Calculated properties

optB88-vdW predicts that Cs₂Zn₂AsP in C2/m (remark: doubtful: it includes the strain energy of another functional's geometry) has a mixing energy relative to CsZnP and CsZnAs in the P63/mmc structure of 2.077 meV per atom.